When HoAu2 (I4/mmm) is calculated with MACE-MPA-0 (a learned potential that was trained on PBE), at its own relaxed structure and not DFT's, the formation energy is -0.88 eV per atom. We ran PBE+D3 on palladium thiophosphate (Pd3P2S8) (P-3m1) and found that its formation energy is -0.30 eV per atom.